Crystal  Space group  System  Method  Remark  Result
4H-carborundum  -  Au_i, 4H polytype, charge 0, spin 1/2, about C1 symmetry, nucleus: Si with 2 C at 1.79 to 1.83 Å, 1 Au at 2.15 Å and 2 Si at 2.45 to 2.49 Å, with the most spin  DD-PBE0 on HSE06 geometries  this charge is never the stable one  site spin magnetisation (Voronoi-cell integration) 0.350 electrons
indium gallium zinc oxide (InGaZnO4)  P2/m, #10  Re_Ga, Ga and Zn ordered in rows, charge +2, spin 1, about Cs symmetry, nucleus: In with 6 O at 2.13 to 2.25 Å, 3.69 Å from the atom with the most spin, mean of 2 alike  DD-PBE0 on HSE06 geometries  -  site spin magnetisation (Voronoi-cell integration) 0.005 electrons
germanium (Ge)  -  Co_i, at the measured lattice, charge +1, spin 1, about Td symmetry, nucleus: Co with 10 Ge at 2.52 to 2.85 Å, part of the defect and with the most spin  PBEsol on HSE06 geometries  -  site spin magnetisation (Voronoi-cell integration) 1.490 electrons
anatase (titanium(IV) oxide)  -  Y_Ti–Y_Ti pair, charge -1, spin 1/2, about C1 symmetry, nucleus: Y with 6 O at 2.09 to 2.37 Å, part of the defect, 2.37 Å from the atom with the most spin  PBEsol on HSE06 geometries  -  site spin magnetisation (Voronoi-cell integration) -0.001 electrons
monoclinic hafnium(IV) oxide  -  C_O–Si_Hf pair, charge -1, spin 1/2, on the O site with 4 Hf at a mean 2.20 Å, about C1 symmetry, nucleus: Hf with 6 O at 2.02 to 2.31 Å and 1 C at 2.33 Å, 2.33 Å from the atom with the most spin  r²SCAN on HSE06 geometries  this charge is never the stable one  site spin magnetisation (Voronoi-cell integration) 0.016 electrons
theta-Al2O3  C2/m  Hf on Al's site next to Hf on Al's site, charge +1, spin 1/2, on the Al site with 6 O at a mean 1.93 Å and the Al site with 6 O at a mean 1.93 Å, about Cs symmetry, nucleus: Al with 4 O at 1.74 to 1.78 Å, 3.28 Å from the atom with the most spin, mean of 2 alike  r²SCAN on HSE06 geometries  -  site spin magnetisation (Voronoi-cell integration) 0.002 electrons
α-quartz SiO2  P3221  Sn on Si's site next to Sn on Si's site, charge -1, spin 1/2, about C1 symmetry, nucleus: Sn with 4 O at 1.94 to 2.03 Å, part of the defect, 2.03 Å from the atom with the most spin  PBEsol on HSE06 geometries  a lower, rearranged state exists  site spin magnetisation (Voronoi-cell integration) 0.217 electrons
diamond cubic Si  Fd-3m  Au on Si's site next to interstitial Cr, charge -1, spin 2, about Cs symmetry, nucleus: Cr with 9 Si at 2.48 to 2.80 Å and 1 Au at 2.59 Å, part of the defect and with the most spin  HSE  sensitive to the k-mesh  site spin magnetisation (Voronoi-cell integration) 3.794 electrons; integrated s spin density inside the atomic PAW sphere 0.043 electrons; p-projected spin magnetization within the atom's PAW sphere 0.041 electrons; atomic d spin population ρ_d (PAW sphere) 3.539 electrons
aluminium nitride (AlN)  -  Hf_Al–H_i pair, charge +1, spin 1/2, about Cs symmetry, nucleus: Al with 4 N at 1.88 to 1.90 Å, 3.63 Å from the atom with the most spin  PBEsol on HSE06 geometries  this charge is never the stable one  site spin magnetisation (Voronoi-cell integration) 0.005 electrons
ordered Hf0.5Zr0.5O2  Pc, #7  Sc_Hf–Sr_Hf pair, polar orthorhombic phase, Hf and Zr in alternate (001) planes, charge 0, spin 1/2, about C1 symmetry, nucleus: Sc with 7 O at 2.02 to 2.27 Å, part of the defect, 3.75 Å from the atom with the most spin  PBEsol on HSE06 geometries  a lower, rearranged state exists  site spin magnetisation (Voronoi-cell integration) 0.000 electrons
c-boron nitride  -  C_N–Mg_B pair, charge -1, spin 1/2, about C3v symmetry, nucleus: N with 4 B at 1.55 to 1.58 Å, 2.6 Å from the atom with the most spin, mean of 6 alike  r²SCAN on HSE06 geometries  -  site spin magnetisation (Voronoi-cell integration) 0.004 electrons
hexagonal La2O3  P-3m1  Zn on La's site, charge 0, spin 1/2, about Cs symmetry, nucleus: La with 7 O at 2.34 to 2.79 Å, 2.75 Å from the atom with the most spin, mean of 2 alike  DD-PBE0 on HSE06 geometries  a lower, rearranged state exists  site spin magnetisation (Voronoi-cell integration) -0.004 electrons
m-zirconium(IV) oxide  -  La_Zr–N_O pair, charge -1, spin 1/2, on the O site with 4 Zr at a mean 2.21 Å, about C1 symmetry, nucleus: La with 6 O at 2.24 to 2.46 Å and 1 N at 2.44 Å, part of the defect, 2.44 Å from the atom with the most spin  HSE  this charge is never the stable one  site spin magnetisation (Voronoi-cell integration) 0.051 electrons; integrated s spin density inside the atomic PAW sphere 0.005 electrons; p-projected spin magnetization within the atom's PAW sphere 0.027 electrons; atomic d spin population ρ_d (PAW sphere) 0.013 electrons; f-orbital spin population in the atom's PAW sphere 0.007 electrons
beta-trisilicon tetranitride  -  Re_Si, charge +2, spin 1/2, about Cs symmetry, nucleus: Si with 4 N at 1.71 to 1.77 Å, 3.05 Å from the atom with the most spin  r²SCAN on HSE06 geometries  -  site spin magnetisation (Voronoi-cell integration) 0.013 electrons
cubic yttrium sesquioxide  -  Al_Y–Al_Y pair, charge -1, spin 1/2, on the Y site with 6 O at a mean 2.28 Å and the Y site with 6 O at a mean 2.28 Å, about C1 symmetry, nucleus: Y with 6 O at 2.23 to 2.39 Å, 3.76 Å from the atom with the most spin  PBEsol on HSE06 geometries  -  site spin magnetisation (Voronoi-cell integration) 0.161 electrons
indium monophosphide (InP)  -  Cd_In–Cd_In pair, charge -1, spin 1/2, about C2v symmetry, nucleus: In with 4 P at 2.55 to 2.57 Å, 6.4 Å from the atom with the most spin, mean of 2 alike  r²SCAN on HSE06 geometries  probably depends on the cell's size  site spin magnetisation (Voronoi-cell integration) 0.006 electrons
rutile tin(IV) oxide  P42/mnm, #136  Ca_Sn, charge 0, spin 1, about C2v symmetry, nucleus: Sn with 6 O at 2.04 to 2.07 Å, 4.73 Å from the atom with the most spin, mean of 4 alike  PBEsol on HSE06 geometries  -  site spin magnetisation (Voronoi-cell integration) -0.001 electrons
sinoite (disilicon dinitride oxide)  -  C_N–P_Si pair, charge +1, spin 1/2, about C1 symmetry, nucleus: Si with 1 O at 1.69 Å and 3 N at 1.71 Å, 4.29 Å from the atom with the most spin  HSE  -  site spin magnetisation (Voronoi-cell integration) 0.002 electrons; p-projected spin magnetization within the atom's PAW sphere 0.001 electrons; atomic d spin population ρ_d (PAW sphere) 0.001 electrons
zinc-blende GaP  F-43m  Te on P's site next to a vacancy of P, charge +1, spin 1/2, about C1 symmetry, nucleus: P with 4 Ga at 2.35 to 2.36 Å, 5.91 Å from the atom with the most spin  PBEsol on HSE06 geometries  this charge is never the stable one  site spin magnetisation (Voronoi-cell integration) 0.032 electrons
ZrSiO4  I41/amd  P on Si's site next to a vacancy of Zr, charge 0, spin 1/2, about C1 symmetry, nucleus: Si with 4 O at 1.60 to 1.70 Å, 1.7 Å from the atom with the most spin  r²SCAN on HSE06 geometries  this charge is never the stable one  site spin magnetisation (Voronoi-cell integration) -0.009 electrons
wurtzite GaN  P63mc  Cd on Ga's site next to Fe on Ga's site, charge -1, spin 5/2, about Cs symmetry, nucleus: Cd with 4 N at 2.17 to 2.19 Å, part of the defect, 3.19 Å from the atom with the most spin  PBEsol on HSE06 geometries  -  site spin magnetisation (Voronoi-cell integration) 0.020 electrons
gallium monoarsenide (GaAs)  -  Be_Ga–V_As pair, charge -1, spin 1/2, about Cs symmetry, nucleus: Ga with 4 As at 2.45 to 2.46 Å, 4.13 Å from the atom with the most spin, mean of 2 alike  PBEsol on HSE06 geometries  this charge is never the stable one  site spin magnetisation (Voronoi-cell integration) 0.028 electrons
diamond (carbon)  -  Ti_C, charge +1, spin 1/2, about C1 symmetry, nucleus: Ti with 12 C at 1.81 to 2.61 Å, part of the defect and with the most spin  r²SCAN on HSE06 geometries  -  site spin magnetisation (Voronoi-cell integration) 0.153 electrons
tetragonal SrTiO3  I4/mcm  Rh on Ti's site, charge +1, spin 1, about C1 symmetry, nucleus: Ti with 6 O at 1.85 to 2.14 Å, 3.99 Å from the atom with the most spin, mean of 2 alike  r²SCAN on HSE06 geometries  some of the distortion may be the host's own  site spin magnetisation (Voronoi-cell integration) -0.005 electrons